Simulation summary

AlB2P3 (Pmm2), neutral Al vacancy, 48-atom cell, from the pure elements; LDA (remark: doubtful: it includes the strain energy of another functional's geometry); ΔEf 2.26 eV